Calculated properties

Crystal & Symmetry & Functional & Elastic constant C44 [GPa] & Highest zone-centre vibration of the computed cell [cm⁻¹] \\
\hline
HfZrGe2O8 & I-4m2 & SevenNet-l3i5+D3(BJ) (machine-learned potential) & 80.94 & 872.3 \\